Simulation summary

Task: estimate the DFT-LDA result for VTiCN (P4/mmm) (+2% uniaxial strain along [001]).
Answer: density of electronic states g(E) within roughly 0.2 eV on either side of the Fermi level 0.525 states/eV per atom, mean magnitude of the group velocity on the Fermi surface 4.959 10⁵ m/s and uniaxial normal stress (compression negative) 12.18 GPa

Task: estimate the DFT-LDA result for Sn2S3Se (P3m1, No. 156).
Answer: density of electronic states g(E) within roughly 0.2 eV on either side of the Fermi level 0.397 states/eV per atom

Task: estimate the r²SCAN result for InAlAs2 (P-6m2, No. 187) (remark: doubtful).
Answer: density of electronic states g(E) within roughly 0.2 eV on either side of the Fermi level 0.218 states/eV per atom

Q: What does GGA-PBE give for Nb3V3Sn2 (R32, No. 155) (+1.6% (0001) biaxial strain)?
A: The density of electronic states g(E) within roughly 0.2 eV on either side of the Fermi level is 1.243 states/eV per atom.

Q: What does GGA-PBE give for NdLa (R-3m) (-1.5% biaxial strain in the (0001) plane)?
A: The density of electronic states g(E) within roughly 0.2 eV on either side of the Fermi level is 2.635 states/eV per atom, the mean magnitude of the group velocity on the Fermi surface is 2.115 10⁵ m/s, the DOS spin polarization near EF is 50.49 %, the largest local magnetic moment (spin contribution) is 3.293 Bohr magnetons, the strain-induced change in total energy is 2.855 meV/atom and the mean in-plane stress σ∥ (positive = tensile) is -0.843 GPa.

Q: What does r²SCAN give for RuPBr (P-6m2)?
A: The density of electronic states g(E) within roughly 0.2 eV on either side of the Fermi level is 0.541 states/eV per atom, the DOS spin polarization near EF is -23.52 % and the largest local magnetic moment (spin contribution) is 3.010 Bohr magnetons.

Task: estimate the GGA-PBE result for ZrHfCN (R3m, No. 160).
Answer: density of electronic states g(E) within roughly 0.2 eV on either side of the Fermi level 0.238 states/eV per atom and mean magnitude of the group velocity on the Fermi surface 8.480 10⁵ m/s

Task: estimate the GGA-PBEsol result for LiCdAuSn (F-43m).
Answer: density of electronic states g(E) within roughly 0.2 eV on either side of the Fermi level 0.251 states/eV per atom

Q: What does GGA-PBEsol give for CdSnSb2 (P3m1, No. 156) (+2% uniaxial deformation along [0001])?
A: The density of electronic states g(E) within roughly 0.2 eV on either side of the Fermi level is 0.289 states/eV per atom, the strain-induced change in total energy is 1.764 meV/atom and the uniaxial normal stress (compression negative) is 1.137 GPa.

Task: estimate the GGA-PBE result for SnWSe4 (P2/m, No. 10).
Answer: density of electronic states g(E) within roughly 0.2 eV on either side of the Fermi level 0.367 states/eV per atom

Task: estimate the PBE+rVV10L result for AgCuAu2Sn2 (Immm) (+1.5% uniaxial strain along [001], other dimensions held).
Answer: density of electronic states g(E) within roughly 0.2 eV on either side of the Fermi level 0.365 states/eV per atom

Q: What does WC give for NdFeSi (P4/nmm, No. 129) (-4.5% biaxial strain in (001), no Poisson relaxation) (remark: doubtful)?
A: The density of electronic states g(E) within roughly 0.2 eV on either side of the Fermi level is 4.491 states/eV per atom, the DOS spin polarization near EF is 81.50 % and the largest local magnetic moment (spin contribution) is 3.266 Bohr magnetons.

Task: estimate the GGA-PBEsol result for TiTaSiGe (Pmmm) (+2% biaxial strain in the (001) plane).
Answer: density of electronic states g(E) within roughly 0.2 eV on either side of the Fermi level 0.481 states/eV per atom, strain-induced change in total energy 7.098 meV/atom and mean in-plane stress σ∥ (positive = tensile) 3.727 GPa

Q: What does r²SCAN give for Au4GaPb (R3, No. 146)?
A: The density of electronic states g(E) within roughly 0.2 eV on either side of the Fermi level is 0.349 states/eV per atom.

Task: estimate the DFT-LDA result for Ga2NP (P3m1, No. 156) (-4.5% (0001) biaxial strain).
Answer: density of electronic states g(E) within roughly 0.2 eV on either side of the Fermi level 0.101 states/eV per atom

Task: estimate the PBE+D3(BJ) result for TiPtTe4 (P2/m) (at 6 GPa).
Answer: density of electronic states g(E) within roughly 0.2 eV on either side of the Fermi level 0.578 states/eV per atom, DOS spin polarization near EF 8.44 % and largest local magnetic moment (spin contribution) 0.089 Bohr magnetons